{"formula": "WF6/RuO2(110) adsorption system with a bare substrate", "case": "coverage 0.85 per nm², intact", "xc": "r2SCAN+rVV10", "remark": "partly dissociated, with a bond stretched by over 18%; the slab's magnetism is unchecked; the slab's magnetism is probably much exaggerated", "minimum F-Ru distance between adsorbate F and surface Ru [Å]": 2.00, "minimum W-O distance between adsorbate W and surface O [Å]": 1.95, "largest change in W-F bond length on adsorption [Å]": 0.363}